DFT results

compound  space group  system  theory  remark  result
TaSi2P4  P-3m1  -  r2SCAN+D4  -  formation enthalpy -0.3 eV atom⁻¹
NaSr6Mg23 (311)  Fm-3m  -  DFT (r2SCAN)  -  E_surf 0.6 J m-2
Be5Si2N6  C222  -  hybrid DFT (HSE06)  -  computed direct band gap 4.59 eV; calculated density 3.15 g/cc; energy relative to competing phases 65 meV/atom
In2BiTe  P4/mmm  spin-orbit: if heavy  the Boltzmann equation for a metal (on r2SCAN's electron-phonon coupling, with PBEsol's spin-orbit correction)  -  intrinsic (phonon-limited) resistivity ρ at 300 K 33.28 μΩ·cm; r2SCAN electron-phonon resistivity at 300 K in the lowest-resistivity direction, including any SOC correction 32.68 μΩ·cm; resistivity anisotropy ρ_max/ρ_min (r2SCAN, with any spin-orbit correction) 1.03; r2SCAN electron mean free path at 300 K, including any spin-orbit correction 5.6 nm; τ_Drude (300 K, r2SCAN, SOC-corrected where applicable) 4.7 fs; electrical resistivity of a square nanowire 8 nm wide at 300 K (r2SCAN, with any SOC correction) 40.9 μΩ·cm
Au3Si4P4H  P63mc  -  DFT (r2SCAN)  -  B0 61 GPa
PtAuTe2  R3m  spin-orbit: if heavy  Ziman's formula (on r2SCAN's electron-phonon coupling, with PBEsol's spin-orbit correction)  -  (1/ρ)(dρ/dT) of the phonon-limited resistivity at 300 K in r2SCAN with any SOC correction 0.345 % per K
Co3GeSi5  P4/nmm  -  DFT (r2SCAN)  -  magnetic moment per atom 0.0 μ_B/atom
Be2PoTe  P3m1  -  hybrid DFT (HSE06)  -  computed direct band gap 2.77 eV
ordered KIn0.5Ga0.5Sn2 (102)  P2_12_12_1  -  r2SCAN+rVV10  may be polar  E_surf 0.6 J m-2
orthorhombic Sr2Ge  -  -  DFT (r2SCAN)  -  B0 30 GPa
Al3AsS6  P6_3  -  DFT (r2SCAN)  -  formation enthalpy -0.9 eV atom⁻¹
CrTaO4  P2/m  -  r2SCAN+U  -  calculated density 7.08 g/cc; energy relative to competing phases 88 meV/atom
ordered Y2In0.5Al0.5Si2  P4/m  gap: HSE06, wavelength: 365, period: 100, width: 30, height: 150  Meep, on r2SCAN  -  polarization extinction ratio (PER) of the wire grid at 365 nm 33.3 dB; wire-grid transmittance T at λ = 365 nm 67 %
SrCu2InSn  P4/nmm  -  DFT (r2SCAN)  -  calculated density 6.72 g/cc; energy relative to competing phases 125 meV/atom; cohesive energy Ec 3.30 eV atom⁻¹; density of states at the Fermi energy 0.43 per eV per atom
GaPa3N6  Cmc2_1  -  r2SCANh  -  formation enthalpy -1.7 eV atom⁻¹
PdGaO2  P6_3/mmc  -  DFT (r2SCAN)  -  magnetic moment per atom 0.0 μ_B/atom